DFT results

r2SCAN+rVV10 gives R-3m NaTmS2(10-14) on C2/c Bi2Se3O10(100) an ideal work of separation of 0.744 J/m^2, a shortest interatomic distance across the interface of 2.24 Å and an interface dipole barrier of -1.43 eV.

r2SCAN+rVV10 gives the Ba4As2O(001) (I4/mmm)/magnesium sulfide (100) (Fm-3m) interface an ideal work of separation of 0.590 J/m^2, a shortest interatomic distance across the interface of 2.75 Å and an interface dipole barrier of -2.02 eV.

r2SCAN+rVV10 predicts that the molybdenum disulfide (0001) (R3m)/Mg2PN3(100) (Cmc21) interface has an ideal work of separation of 0.481 J/m^2, a shortest interatomic distance across the interface of 2.77 Å and an interface dipole barrier of 0.845 eV.

r2SCAN+rVV10 gives the zirconium silicate (100) (I41/amd)/Ag2GeS3(010) (Cmc21) interface an ideal work of separation of 0.472 J/m^2, a shortest interatomic distance across the interface of 1.90 Å and an interface dipole barrier of -0.418 eV.